{"compound": "a-Si3N4 with 4.3 NH2 sites/nm² and 4.3 NH sites/nm²", "system": "band of the antisymmetric N-H stretch of weakly hydrogen-bonded NH2 bonded to Si (one mode per cell) at the reacting site after the step N-H* + SiMe3(NMe2) → N-SiMe3* + HNMe2, 1.2 nm² supercell", "method": "rev-vdW-DF2", "remark": "such values missed their lab check in r2SCAN+rVV10; one small patch, and a learned potential made the glass; the product may have lower forms", "ν̃_harm [1/cm]": 3418}
{"compound": "ZrSiO4", "space_group": "I41/amd", "system": "La on Zr's site next to interstitial H, charge 0, C1 symmetry, local vibrational mode: the 2nd highest of 4, a bend or wag of H across its bond to O", "method": "r2SCAN meta-GGA", "ν_harm [1/cm]": 1241, "harmonic frequency calculated in the 96-atom host supercell with one k-point [1/cm]": 1266, "harmonic LVM frequency with one ¹⁶O located 0.99 Å from the defect H replaced by ¹⁸O [1/cm]": 1237}
{"compound": "GaAs", "system": "Mg atom occupying a Ga lattice site neighboring interstitial H, charge 0, Cs symmetry, local vibrational mode: the highest of 5, mainly a stretch of As-H", "method": "HSE06 at r2SCAN's lattice", "remark": "the cell may be too small; rough, as the stretch pulls hard on its neighbours", "harmonic frequency calculated in the 64-atom host supercell with one k-point [1/cm]": 2189}
{"compound": "bare iridium (111) substrate", "system": "band of the skeletal bend at N bonded to two C and two Ir (mixed with the skeletal bend at Ir bonded to 9 Ir and N; the 3rd highest in wavenumber of 3 such; one mode per cell) at the reacting site before the step SiMe3* → SiMe2* + Me* (earlier: SiMe3(NMe2) dissociates at its bond to NMe2), 1.0 nm² supercell", "method": "r2SCAN+rVV10", "remark": "such values missed their lab check in r2SCAN+rVV10", "ν̃_harm [1/cm]": 330, "harmonic frequency with H replaced by D [1/cm]": 299}
{"compound": "InP", "system": "O atom occupying a P lattice site neighboring a Si atom occupying an In lattice site, charge +2, Cs symmetry, local vibrational mode: the highest of 7 found about its light atoms, mainly a stretch of Si-O", "method": "PBEsol at r2SCAN's lattice", "remark": "the defect has a further local mode, which wasn't calculated", "harmonic frequency calculated in the 64-atom host supercell with one k-point [1/cm]": 849}
{"compound": "bare molybdenum (110) substrate", "system": "band of the rock of CH3 bonded to Si (mixed with the rock of CH3 bonded to Mo and Si; the lower in wavenumber of 2 such; one mode per cell) at the reacting site after the step SiMe3(NMe2) → SiMe3* + NMe2*, 1.1 nm² supercell", "method": "DFT (PBEsol)", "remark": "such values missed their lab check in r2SCAN+rVV10; the product may have lower forms", "ν̃_harm [1/cm]": 700}
{"compound": "alpha-cristobalite SiO2 (101) surface carrying 4.9 × 10¹⁴ single silanols/cm²", "system": "band of the symmetric Hf-O stretch of OH bonded to two Hf (mixed with the Hf-O stretch of O bonded to two Hf; one mode per cell) at the reacting site after the step Hf-O-H* + Hf(NMe2)4 → Hf-O-Hf(NMe2)3* + HNMe2 (earlier: HfCl4 binds at O-H and loses Cl as HCl, then H2O replaces the grafted group's Cl with OH, releasing HCl (three times)), 1.6 nm² supercell", "method": "r2SCAN+rVV10", "remark": "such values missed their lab check in r2SCAN+rVV10; the product may have lower forms; less sure, as it couples to atoms that were held", "ν̃_harm [1/cm]": 595, "harmonic frequency with H replaced by D [1/cm]": 588}
{"compound": "AlN(10-10), with one NH2 on each top Al and one H on each top N", "system": "loss peak (mostly the antisymmetric N-H stretch of weakly hydrogen-bonded NH2 bonded to Hf) in the infrared difference spectrum (after less before, reacting groups only, field normal to the surface, 20 cm-1 line width) of the step N-H* + N-Hf(NH2)3* → (N)2Hf(NH2)2* + NH3 (earlier: HfCl4 binds at N-H and loses Cl as HCl, then NH3 replaces the grafted group's Cl with NH2, releasing HCl (three times)), 0.9 nm² cell", "method": "r2SCAN+rVV10", "remark": "the product may have lower forms", "ν̃_harm [1/cm]": 3537}
{"compound": "2H-WSe2", "system": "O atom occupying a Se lattice site neighboring a P atom occupying a Se lattice site, 2H polytype, at the measured lattice, charge -1, C3v symmetry, local vibrational mode: the 4th highest of 5, 2-fold degenerate", "method": "r2SCAN meta-GGA", "remark": "may lie within the host's longitudinal optical band", "ν_harm [1/cm]": 326}
{"compound": "hydroxylated monoclinic HfO2(-111) slab carrying 2.3 bridging and 2.3 terminal OH groups per square nanometer", "system": "band of the Si-H stretch of SiH bonded to Hf and two O (one mode per cell) at the reacting site after the step O-H* + SiH3(NSi2H6) → O-SiH3* + disilazane, 1.3 nm² supercell", "method": "r2SCAN+rVV10", "remark": "such values missed their lab check in r2SCAN+rVV10; the product may have lower forms", "ν̃_harm [1/cm]": 2196, "0→1 transition wavenumber (Morse oscillator estimate) [1/cm]": 2115, "harmonic frequency with H replaced by D [1/cm]": 1582}
{"compound": "Si(111) slab bearing a single chemisorbed OH on every top-layer atom", "system": "gain peak (mostly the O-H stretch of weakly hydrogen-bonded OH bonded to Si) in the infrared difference spectrum (after less before, reacting groups only, field normal to the surface, 20 cm-1 line width) of the step O-H* + HfCl4 → O-HfCl3* + HCl, 1.2 nm² supercell", "method": "r2SCAN+rVV10", "remark": "an idealized termination; the product may have lower forms", "ν̃_harm [1/cm]": 3603}
{"compound": "4H-SiC", "system": "vacant Si site neighboring interstitial F, 4H polytype, charge -3, Cs symmetry, local vibrational mode: the only one, mainly a stretch of C-F", "method": "r2SCAN meta-GGA", "remark": "may lie within the host's longitudinal optical band", "ν_harm [1/cm]": 1003, "harmonic wavenumber for ¹²C → ¹³C isotopic substitution at a site 1.41 Å from the F atom of the defect [1/cm]": 979}
{"compound": "GaP", "system": "vacant P site neighboring interstitial H, charge +2, C3v symmetry, local vibrational mode: the highest of 2, mainly a stretch of Ga-H", "method": "RPBE at r2SCAN's lattice", "harmonic frequency calculated in the 64-atom host supercell with one k-point [1/cm]": 1438}
{"compound": "bare GaN(10-10)", "system": "band of the antisymmetric N-C stretch of CH3 bonded to N (mixed with the rock of CH3 bonded to N; the lower in wavenumber of 2 such; 3 modes per cell) at the reacting site after the step Hf(NMe2)4 → Hf(NMe2)3* + NMe2*, 1.0 nm² cell", "method": "DFT (PBEsol)", "remark": "the product may have lower forms", "harmonic band position averaged over modes with intensities as weights [1/cm]": 1028}
{"compound": "monoclinic ZrO2", "space_group": "No. 14", "system": "N atom occupying an O lattice site neighboring a Si atom occupying a Zr lattice site, charge -1, at a 4-fold site of O, C1 symmetry, local vibrational mode: the 3rd highest of 3, shared by the defect's Si and N", "method": "RPBE at r2SCAN's lattice", "remark": "its lab check passed, but had no case like this; may lie within the host's longitudinal optical band", "ν_harm [1/cm]": 800}
{"compound": "Ge", "system": "interstitial F neighboring interstitial O, at the measured lattice, charge +1, Cs symmetry, local vibrational mode: the 3rd highest of 4, mainly a stretch of Ge-F", "method": "r2SCAN meta-GGA", "ν_harm [1/cm]": 488, "harmonic frequency calculated in the 64-atom host supercell with one k-point [1/cm]": 478, "harmonic LVM frequency with the defect's ¹⁶O replaced by ¹⁸O [1/cm]": 486}
{"compound": "bixbyite In2O3", "space_group": "Ia-3", "system": "N on O's site next to a vacancy of In, charge +2, C1 symmetry, further mode above the host's phonon bands: the 4th highest of 4 calculated, largest on an O with 4 In as neighbours", "method": "r2SCAN meta-GGA", "remark": "the defect has a further local mode, which wasn't calculated", "ν_harm [1/cm]": 643}
{"compound": "Si0.5Ge0.5(100), with OH on each dimer's Si and H on its Ge, on alternate sides of the row", "system": "band of the Hf-O stretch of O bonded to Hf and Si (mixed with the Si-O stretch of O bonded to Hf and Si; motion of the slab's own bonds; one mode per cell) at the reacting site after the step O-H* + HfCl4 → O-HfCl3* + HCl, 1.2 nm² cell", "method": "r2SCAN+rVV10", "remark": "one random arrangement of the alloy; the product may have lower forms", "ν̃_harm [1/cm]": 458, "harmonic frequency with H replaced by D [1/cm]": 473}
{"compound": "a-InGaZnO4 surface at a coverage of 6.9 OH/nm²", "system": "band of the symmetric Mo-O stretch of O bonded to Mo (one mode per cell) at the reacting site before the step O-H* + O-MoO2Cl* → (O)2MoO2* + HCl (earlier: MoO2Cl2 binds at O-H and loses Cl as HCl), 1.2 nm² supercell", "method": "rev-vdW-DF2", "remark": "such values missed their lab check in r2SCAN+rVV10; one small patch, and a learned potential made the glass", "ν̃_harm [1/cm]": 954}
{"compound": "clean Cu2O(111)", "system": "band of the Cu-O stretch of O bonded to three Cu and Hf (mixed with the antisymmetric Hf-O stretch of O bonded to three Cu and Hf; the lower in wavenumber of 2 such; one mode per cell) at the reacting site after the step HfCl4 → HfCl3* + Cl*, 1.2 nm² supercell", "method": "rev-vdW-DF2", "remark": "such values missed their lab check in r2SCAN+rVV10; another termination may be more stable; the product may have lower forms", "ν̃_harm [1/cm]": 639}
{"compound": "2H-MoS2", "space_group": "No. 194", "system": "O atom occupying a S lattice site, 2H polytype, at the measured lattice, charge 0, C3v symmetry, local vibrational mode: the 2nd highest of 3, 2-fold degenerate", "method": "r2SCAN meta-GGA", "remark": "may lie within the host's longitudinal optical band", "ν_harm [1/cm]": 487, "harmonic vibrational frequency ω calculated with the smaller number of displacements used for comparing DFT functionals [1/cm]": 489}
{"compound": "theta-Al2O3", "space_group": "No. 12", "system": "N atom occupying an O lattice site neighboring interstitial H, charge 0, at a 3-fold site of O, Cs symmetry, local vibrational mode: the highest of 2, mainly a stretch of N-H", "method": "HSE06 at r2SCAN's lattice", "ν_harm [1/cm]": 3586}